First-principles data

Task: estimate the r2SCAN+rVV10 result for amorphous Al53Nb36Si11 oxide (remark: a learned potential made the glass).
Answer: mass per unit volume 3.713 g/cm³, Young's modulus E 113 GPa, cation coordination number (mean) 4.91, mean nearest-neighbour bond distance 1.862 Å and E_form -3.03 eV atom⁻¹

Task: estimate the DFT-r2SCAN result for amorphous Ge42As13Se45 (remark: a learned potential made the glass).
Answer: static relative permittivity ε_r 18.1

Task: estimate the DFT-r2SCAN result for amorphous 62.5Al2O3–16.7HfO2–16.7ZrO2–4.2La2O3 (mol%) (remark: a learned potential made the glass).
Answer: static relative permittivity ε_r 11.6

Q: What does r2SCAN+rVV10 give for amorphous 32.5In2O3–35.8SnO2–31.8ZnO (mol%) (remark: a learned potential made the glass)?
A: The mass per unit volume is 6.632 g/cm³, the Young's modulus E is 115 GPa, the cation coordination number (mean) is 5.44, the mean nearest-neighbour bond distance is 2.104 Å and the E_form is -1.74 eV atom⁻¹.

Q: What does r2SCAN+rVV10 give for amorphous As35Ge30Se35 (remark: a learned potential made the glass)?
A: The mass per unit volume is 4.707 g/cm³, the Young's modulus E is 30.0 GPa, the average coordination number Z is 2.95, the mean nearest-neighbour bond distance is 2.454 Å and the E_form is -0.0371 eV atom⁻¹.

Q: What does r2SCAN with HSE06's shift give for amorphous 65.3In2O3–34.7SiO2 (mol%) (remark: a learned potential made the glass)?
A: The n at 633 nm is 1.983.

Q: What does r2SCAN with HSE06's shift give for amorphous In17Te75Se8 (remark: a learned potential made the glass)?
A: The n at 1550 nm is 4.294.

Q: What does r2SCAN with HSE06's shift give for amorphous 62.2ZnO–26.7GeO2–11.1In2O3 (mol%) (remark: a learned potential made the glass)?
A: The n at 633 nm is 1.962.

Task: estimate the r2SCAN with HSE06's shift result for amorphous 41.3La2O3–39.1TiO2–15.9HfO2–3.6Ta2O5 (mol%) (remark: a learned potential made the glass).
Answer: calculated optical gap E_opt from Tauc extrapolation 4.63 eV and n at 633 nm 2.113

Q: What does r2SCAN with HSE06's shift give for amorphous As43Si26Te31 (remark: a learned potential made the glass)?
A: The n at 1550 nm is 3.344.

Task: estimate the DFT-r2SCAN result for amorphous 64.8HfO2–11.7La2O3–23.5SiO2 (mol%) (remark: a learned potential made the glass).
Answer: static relative permittivity ε_r 17.5

Q: What does r2SCAN with HSE06's shift give for amorphous Hf92Te8 oxide (remark: a learned potential made the glass)?
A: The calculated optical gap E_opt from Tauc extrapolation is 4.49 eV and the n at 633 nm is 2.110.

Task: estimate the r2SCAN with HSE06's shift result for amorphous Hf56Ta32Ti12 oxide (remark: a learned potential made the glass).
Answer: calculated optical gap E_opt from Tauc extrapolation 4.46 eV and n at 633 nm 2.131

Task: estimate the r2SCAN with HSE06's shift result for amorphous 47.1Y2O3–52.9HfO2 (mol%) (remark: a learned potential made the glass).
Answer: calculated optical gap E_opt from Tauc extrapolation 5.45 eV and n at 633 nm 2.007

Q: What does r2SCAN+rVV10 give for amorphous Si0.88Ba0.12O0.664N0.811 (remark: a learned potential made the glass)?
A: The mass per unit volume is 3.198 g/cm³, the Young's modulus E is 126 GPa, the cation coordination number (mean) is 4.43, the mean nearest-neighbour bond distance is 1.957 Å and the E_form is -1.89 eV atom⁻¹.

Task: estimate the r2SCAN+rVV10 result for amorphous Ge15As11Se55S19 (remark: a learned potential made the glass).
Answer: mass per unit volume 3.836 g/cm³, Young's modulus E 13.1 GPa, average coordination number Z 2.41, mean nearest-neighbour bond distance 2.342 Å and E_form -0.0998 eV atom⁻¹